Computed values

Compound	Space group	Case	Functional	Remark	Result
Cl8 Li5 Mn1 Na1	Immm	-	DFT (PBE)	-	arithmetic mean of the Voigt and Reuss shear moduli 14.44 GPa; Hill-averaged Young's modulus 36.51 GPa; highest Gamma-point phonon wavenumber of the calculated cell 351.0 cm^-1; largest atomic spin magnetic moment 4.356 μB; energy of mixing ΔE_mix (reference states: Na6MnCl8 and Li6MnCl8, both in space group Fm-3m) 9.707 meV per atom; Hill-averaged Poisson ratio 0.264
Co3 Cu3 Fe2	P4mm	-	PET-OMat-S (machine-learned potential)	-	K0 146 GPa
Nb1 S3 Te1 W1	P3m1	-	rev-vdW-DF2	doubtful	near-Fermi-level density of states (DOS, window half-width ≈ 0.4 eV) 0.481 states/eV per atom
ordered Hf0.75Ti0.25S2	P2/m	-	rev-vdW-DF2	-	atomic volume 21.4 Å³ per atom
Nb1 Se4 Te4 W3	-	two-dimensional structure	r2SCAN meta-GGA	-	avg. NN distance rNN 2.609 Å; height difference Δz between the highest and lowest atoms 3.809 Å; a-axis length 6.943 Å; lattice constant b 11.98 Å; average distance from Te to its 3 nearest neighbors 2.748 Å
ordered Sc0.5Al0.5N	P3m1	-	DFT (PBEsol)	-	heat of formation -1.57 eV/atom
Ge6 Si7 Sn1	Cm	neutral interstitial H atom (H_i), 42-atom supercell, referenced to the pure elements	DFT (PBE)	-	formation enthalpy 1.46 eV
wurtzite LiBr	P6_3mc	neutral Li vacancy (V_Li), 36-atom cell, Li-rich growth conditions	r2SCAN+rVV10	doubtful: it includes the strain energy of another functional's geometry	formation enthalpy 4.86 eV